Crystal	Space group	System	Method	Remark	Result	measured
rhombohedral LaOF	R-3m	-	PBEsol	-	minimum optical phonon frequency ω_min at the Γ point (imaginary modes negative) 101.8 cm^-1; average ε∞ 3.666; n_avg (long-wavelength limit, mean over directions) 1.915; refractive index difference ne − no -0.080	-
Ga1 N2 Sc1	P-4m2	+4.5% uniaxial strain along [100]	revPBE	-	elastic strain energy 13.53 meV/atom; uniaxial stress σ (positive in tension) 6.807 GPa	-
TaZrCN	R3m	on the lattice of TaNbCN	PBE	-	calculated energy gap 0.00 eV	-
Ge2SiN4	P21/m	+3% biaxial strain in the (001) plane	PBE	-	average electron effective mass 0.30 m0	-
S3 Sn2 Te1	-	2D sheet	RPBE	doubtful: the cells may differ in a second way, such as a distortion that only some of them made, so their differences needn't come from the stated change	calculated energy gap 0.00 eV	-
open-framework Si (Si24)	Cmcm	-1.5% biaxial strain in the (001) plane	PET-OMat-S (machine-learned potential)	-	minimum optical phonon frequency ω_min at the Γ point (imaginary modes negative) 56.32 cm^-1	-
antiperovskite Na3OCl	-	+2% biaxial strain in the (001) plane	MACE-MPA-0+D3(BJ) (machine-learned potential)	-	elastic strain energy 3.193 meV/atom; average in-plane stress (tensile positive) 1.324 GPa	-
C2 Hf1 Ta1	R-3m	-	PBE	-	density of states within about 0.2 eV of the Fermi energy 0.282 states/eV per atom; average electron speed at the Fermi level 7.394 10⁵ m/s	-
Mo2 Sc1 V1	P2/m	-	PET-MAD-S 1.6 (machine-learned potential)	-	ΔEf 0.10 eV atom⁻¹	-
S1 Sb2 Te2	C2/m	+0.75% shear strain between [010] and [100]	PET-OMat-S+D3(BJ) (machine-learned potential)	-	elastic strain energy 0.118 meV/atom; tangential stress 0.171 GPa	-
Ga1 Te8 V4	F-43m	-	SevenNet-0 (machine-learned potential)	-	bulk modulus B 14 GPa	-
SnO2	P6222	on the lattice of TiO2	PBEsol	without LO-TO splitting	highest Γ-point phonon frequency 934 cm^-1	unstrained SnO2 (rutile, P42/mnm): highest zone-centre phonon = 782 cm⁻¹ (single crystal, B2g)
Ir2 O6 V1	P42/mnm	-	r2SCAN	-	total magnetic moment per atom 0.00 μB per atom	-
wurtzite ZnO	-	+3% biaxial strain in the (0001) plane, other dimensions held	PW91	-	calculated direct band gap 0.777 eV	unstrained ZnO (wurtzite, P63mc): band gap = 3.37 eV (bulk)
Bi1 Sb5 Te9	-	2D sheet, +1% uniaxial strain along a shortest lattice vector	PBE	-	average electron effective mass 0.09 m0	-
K2 Nb1 O6 Ta1	Fm-3m	-	MACE-MPA-0 (machine-learned potential)	-	VRH shear modulus G 107.3 GPa; Hill Young's modulus EH 265.1 GPa; elastic stiffness c11 356.8 GPa; elastic stiffness c12 71.83 GPa; elastic stiffness c44 88.66 GPa; polycrystalline Poisson's ratio ν (Hill average) 0.235	-